trigonal SrGaAl2As (space group P3m1, trigonal); DFT (r2SCAN); density of states N(E) averaged over approximately EF ± 0.2 eV: 0.192 states/eV per atom